Calculated properties

When the reaction [C3H8Si]H* + RuO4 → [C3H8Si]ORuO2(OH)* at a full inhibitor layer of (dimethylamino)trimethylsilane (bound by SiMe3(NMe2) + H* → SiC3H9* + C2H7N; 2.8 per nm²) on OH-terminated amorphous SiO₂ (4.1 OH nm⁻²) (A = 1.45 nm², P = 10 Pa) is calculated with transition-state theory on optB88-vdW//r2SCAN+rVV10 (remark: not checked against measurements; an unconfirmed saddle; one patch of a glass that a learned potential made; the product can fall back, so it assumes a further step that takes 1 s; the slab has a lower form; with estimated vibrations), the log10 of the net rate per site in s⁻¹ at 150 °C, ignoring competing reactions is -8.5, the log10 of the net rate per site in s⁻¹ at 250 °C, ignoring competing reactions is -7.3 and the log10 of the net rate per site in s⁻¹ at 350 °C, ignoring competing reactions is -7.9.